PBEsol on r2SCAN geometries predicts that Zn migration by the vacancy mechanism in TaN (P-62m) (on Ta's site, paired with a vacancy of Ta, rich limits set by the pure elements or spontaneous vacancies, ignoring other compounds) (remark: the same calculation in r2SCAN missed its lab check; may not be converged with the cell's size; diffusion in real samples may be far faster) has an Ea for diffusion, equilibrium cv, Ta-rich of 7.28 eV and an Ea for diffusion, equilibrium cv, N-rich of 4.59 eV.
optB86b-vdW on r2SCAN geometries predicts that vacancy-mediated ruthenium diffusion in orthorhombic TiSi2 (Cmcm) (on the Ti site, paired with a V_Ti, axes a < c < b, rich limits from the pure elements or spontaneous vacancy formation, competing phases ignored) (remark: the same calculation in r2SCAN missed its lab check; an upper bound; diffusion in real samples may be far faster) has an Ea for diffusion, equilibrium cv, Ti-rich of 6.85 eV and an Ea for diffusion, equilibrium cv, Si-rich of 5.16 eV.
r²SCAN predicts that vacancy-mediated iron diffusion in tetragonal Ru2Al3 (I4/mmm) (substitutional on the Ru site, paired with a Ru vacancy, chemical potentials limited by the elemental phases or spontaneous vacancy formation, competing compounds neglected) (remark: this method missed its lab check; an upper bound; diffusion in real samples may be far faster) has an Ea for diffusion, equilibrium cv, Ru-rich of 5.74 eV and an Ea for diffusion, equilibrium cv, Al-rich of 3.83 eV.
RPBE on r2SCAN geometries predicts that vacancy-mediated manganese diffusion in trigonal V2N (P-31m) (substitutional on the V site, paired with a V vacancy, chemical potentials limited by the elemental phases or spontaneous vacancy formation, competing compounds neglected) (remark: the same calculation in r2SCAN missed its lab check; diffusion in real samples may be far faster) has an Ea for diffusion, equilibrium cv, V-rich of 4.53 eV and an Ea for diffusion, equilibrium cv, N-rich of 3.25 eV.
RPBE on r2SCAN geometries gives Sc migration by the vacancy mechanism in AuAl2 (Fm-3m) (on Al's site, paired with a vacancy of Al, rich limits set by the pure elements or spontaneous vacancies, ignoring other compounds) (remark: the same calculation in r2SCAN missed its lab check; diffusion in real samples may be far faster) an Ea for diffusion, equilibrium cv, Au-rich of 1.63 eV and an Ea for diffusion, equilibrium cv, Al-rich of 2.26 eV.
PBEsol on r2SCAN geometries gives vacancy-mediated rhenium diffusion in trigonal Ta2C (P-3m1) (substitutional on the Ta site, paired with a Ta vacancy, chemical potentials limited by the elemental phases or spontaneous vacancy formation, competing compounds neglected) (remark: the same calculation in r2SCAN missed its lab check; a structure wasn't relaxed in its final electronic state; diffusion in real samples may be far faster) an Ea for diffusion, equilibrium cv, Ta-rich of 9.57 eV and an Ea for diffusion, equilibrium cv, C-rich of 8.57 eV.
optB86b-vdW on r2SCAN geometries gives vacancy-mediated indium diffusion in hexagonal Os (P6_3/mmc) (on the Os sublattice, in a pair with one Os vacancy) (remark: the same calculation in r2SCAN missed its lab check on differences between solutes) a Q with thermal equilibrium vacancies of 5.76 eV and an activation energy for diffusion with a frozen-in vacancy concentration of 2.45 eV.